PET-OMat-S (machine-learned potential) run on Sn2PtS4Se2, neutral Se monovacancy (V_Se) (next to 1 Pt and 2 Sn) in a sheet, 27-atom cell, from the pure elements finished: E_f = 1.39 eV
HSE06 run on Fe2Pd5(0 0 1) slab [C2/c, #15], 10.5 Å film (remark: doubtful: the result may have an error that comes from the set-up or the analysis) finished: maximum local spin moment = 3.712 μ_B
r2SCAN+rVV10 run on RuFeTe4 [P2/m, #10], Te-site I (I_Te) (3-fold site), 1 in 16 (remark: doubtful: the run may have ended in a false, metastable or unconverged electronic or spin state) finished: net magnetic moment of the simulation cell (spin only) = 5 μ_B, maximum local spin moment = 2.535 μ_B
r²SCAN run on Mg3CdSe4 [P-43m, #215], neutral Cd monovacancy (V_Cd), 32-atom cell finished: average outward displacement of the defect's nearest neighbors = -0.020 angstrom, maximum host-atom displacement = 0.032 angstrom